[r2SCAN+rVV10] FRe3Se4 (P-1, No. 2): bulk modulus B = 41 GPa
[DFT-r2SCAN] ruthenium tungsten oxide Ru2WO6 (C2/m, No. 12): volume per atom = 10 Å3/atom
[DFT-r2SCAN] lanthanum aluminum tungsten nitride La2AlWN5 (P2_1/m, No. 11): heat of formation = -1.3 eV/atom
[r2SCAN+U] bismuth iron oxide Bi2FeO5 (P2_1, No. 4): bulk modulus B = 51 GPa
[DFT-r2SCAN] silver palladium gallium oxide Ag3PdGaO4 (P2_1/m, No. 11): crystallographic density D_x = 7.87 g/cc, decomposition energy (negative if stable) = 39 meV atom⁻¹, E_coh = 3.78 eV/atom, DOS(E_F) = 0.20 per eV per atom
[r2SCAN+rVV10] lutetium molybdenum oxide LuMoO3 (P-1, No. 2): heat of formation = -3.0 eV/atom
[DFT-PBEsol] chromium hafnium nitride CrHf7N4 (Pm, No. 6): bulk modulus B = 187 GPa
[r2SCAN+rVV10] calcium mercury telluride CaHgTe2 (P-42_1m, No. 113): crystallographic density D_x = 6.60 g/cc, E_coh = 2.95 eV/atom
[r2SCAN+rVV10] zirconium ruthenium fluoride ZrRuF8 (Cccm, No. 66): heat of formation = -3.0 eV/atom
[r2SCAN+rVV10] GeLiTe2 (P2/m, No. 10): shear elastic modulus = 15 GPa, tensile modulus = 38 GPa
[DFT-r2SCAN] barium strontium gallium selenide BaSrGa2Se5 (Pca2_1, No. 29): heat of formation = -1.5 eV/atom
[DFT-r2SCAN] intermetallic NiAl2 (P-62m, No. 189): net magnetic moment μ = 0.0 μB per atom